KGeO6I(11-20) surface (space group P312), 10.1 Å thick; HSE06; ionization energy: 7.7 eV
AuAlS2 (gold aluminum sulfide) (space group P4_2/m), (1 0 1) face, 16.7 Å thick; PBEsol+D3(BJ); ionization energy: 6.3 eV
Cu2SnS3, (010) film, about 11 Å thick (on the ordered crystal's own axes), with Te for the outermost S; HSE06; ionization energy: 4.3 eV
Rb2KAt3(11-20) surface (space group P-3m1), 10.4 Å thick; r²SCAN; ionization energy: 5.3 eV
AgZn2AlSe4 (silver zinc aluminum selenide) (space group I-42m), (1 0 0) face, 11.5 Å thick; HSE06; ionization energy: 6.4 eV
Li5NBr2(0 1 0) surface (space group Immm), 14.9 Å thick; optB88-vdW; ionization energy: 3.4 eV
intermetallic Ba2Au2Sn(1 0 0) surface (space group Immm), 4.8 Å thick; GGA-PBEsol; ionization energy: 2.7 eV
Fr2ScAgCl6 (francium scandium silver chloride) (space group Fm-3m), (1 1 0) face, 7.3 Å thick; r²SCAN; ionization energy: 7.0 eV
Hf2NiSi2 (hafnium nickel silicide) (space group P4/mbm), (1 0 0) face, 6.1 Å thick; HSE06; ionization energy: 4.0 eV
ordered Ga0.8Al0.2As(1 0 0) surface (space group Imm2), 6.0 Å thick; r²SCAN; ionization energy: 5.3 eV
K2CaSn2S4 (potassium calcium tin sulfide) (space group C2/m), (1 0 0) face, 13.0 Å thick; HISS; ionization energy: 4.6 eV
ordered Mg0.5Zn0.5S0.5Se0.5(10-10) surface (space group P6_3mc), 3.5 Å thick; GGA-PBEsol; ionization energy: 6.0 eV
InAlS3 (indium aluminum sulfide) (space group Cmc2_1), two-dimensional structure, thickness 1 layer; LDA; ionization energy: 6.9 eV
CdCN2 (space group R-3m), (10-10) surface, 6.1 Å film; GGA-PBEsol; ionization energy: 5.3 eV
ZrSn2S5Se (space group Cm), two-dimensional structure, N = 2 layers; HISS; ionization energy: 7.2 eV
Hg3S2Se(0 1 0) surface (space group Cc), 12.7 Å thick; HISS; ionization energy: 6.2 eV